First-principles data

Formula; Symmetry; Method; Lowest zone-centre optic mode frequency (negative when imaginary) [1/cm]
CdMg₃Se₃Te; R3m; SevenNet-l3i5 (machine-learned potential); 54.28